Calculations on a substitutional antimony impurity at the vanadium site (Sb$_\text{V}$) in VMoO$_{5}$ (vanadyl molybdate) [P4/n, tetragonal] (1 of 4 replaced) with r2SCAN+rVV10 (remark: doubtful) yield a lattice constant c of 4.184 Å and a mean distance from the doped site to its nearest neighbour of 1.881 Å.

Calculations on the neutral tantalum vacancy (VTa) (site 1 of 2) in C4 Ta3 Zr1 [R-3m, rhombohedral] (32-atom host supercell, chemical potentials taken from the elemental phases) with r2SCAN yield a formation energy of 5.27 eV.

With PBEsol, we obtain for a (100) film of CaPdAuGa2 (about 8 Å thick (on the ordered crystal's own axes), with Cu for the outermost Au) a work function of 3.73 eV.

With HISS, we obtain for a (10-10)-oriented Cu2 In3 Mg3 Rh1 surface [P-62m, hexagonal] (t$_{film}$ = 6.6 Å) (remark: doubtful) a work function of 4.18 eV.

Calculations on a (10-10)-oriented Co5 Pd1 surface [P-3m1, trigonal] (t$_{film}$ = 8.8 Å) with LDA (remark: doubtful: it includes the strain energy of another functional's geometry) yield a surface energy of 2.85 J/m².

Calculations on C substituting for O in Ni2SiO4 [Fd-3m] (3.12% C) with PBEsol (remark: doubtful: the moment doesn't fit the electron count, so bands are partly filled on this k-mesh) yield a net spin moment of the cell of 29.77 μB and a largest spin moment on one atom of 1.582 μB.

With HISS, we obtain for a neutral copper-on-gold antisite defect (CuAu) (next to 1 Cu, 1 Ni and 6 Sn) in Au3 Cu1 Ni2 Sn6 [P-3m1, trigonal] (calculated in a cell of 36 atoms) a density of states within about 0.4 eV of the Fermi level of 0.309 states/eV per atom.

Calculations on a (010)-oriented Al1 Cu6 Zn5 surface [Cmmm, orthorhombic] (t$_{film}$ = 18.9 Å) with PET-MAD-S 1.6 (machine-learned potential) yield a surface energy of 1.35 J/m².

With PBEsol, we obtain for a (100)-oriented Al6 Co2 Ni3 Ru1 surface [P2/m, monoclinic] (t$_{film}$ = 18.1 Å) a mean distance to the nearest neighbour of 2.452 Å, a distance between the film's outermost nuclei of 16.36 Å and a shortest distance between two atoms of 2.396 Å.

Calculations on Co1 Pd1 Sb4 [P2$_{1}$/c, monoclinic] with r2SCAN yield a mean distance from Co to its 6 nearest neighbours of 2.552 Å.

With r2SCAN+SOC, we obtain for Al substituting for Ga in PtPdAgGa [P4mm] (1 in 8) (remark: doubtful: it includes the strain energy of another functional's geometry) a substitution energy of -0.87 eV.

Calculations on In4 S1 Se3 [P2/m, monoclinic] with rVV10 yield a volume of 30.0 Å³ per atom.

Calculations on neutral hydrogen at an interstitial site (H$_\text{i}$) in Ge1 O4 Si1 [I4$_{1}$md, tetragonal] (calculated in a cell of 48 atoms) with r2SCAN yield a largest shift of a host atom of 0.203 Å.

Calculations on a (11-20)-oriented Au2 Ba1 Sn1 surface [R-3m, rhombohedral] (t$_{film}$ = 11.9 Å) with PBEsol+D3 yield a computed band gap of 0.00 eV.

With HSE06, we obtain for a (11-20)-oriented Ir1 K1 S2 surface [P-3m1, trigonal] (t$_{film}$ = 11.0 Å) a mean distance to the nearest neighbour of 2.514 Å, a distance between the film's outermost nuclei of 10.53 Å and a shortest distance between two atoms of 2.244 Å.

Calculations on a slab cut parallel to the (010) plane of Ga2 Pt1 Y2 (around 8 Å in thickness, indices relative to the ordered structure's axes, outermost Ga exchanged for Ge) with HSE06 yield a computed band gap of 0.00 eV.